Crystal  Symmetry  Case  Method  Calculated E$_g$ [eV]
GaAl$_5$N$_5$Sb  No. 156  (0001)-plane biaxial strain: +0.75%  hybrid DFT (HSE06)  0.00
Co2PdGeSi2  P4/mmm  at 12 GPa  PBEsol+DMFT  0.00
MgZn4Se2Te3  R3m  -1% uniaxial strain along [11-20]  hybrid DFT (HSE06)  1.57
Li3PSe4  Pmn21  -  HISS  3.34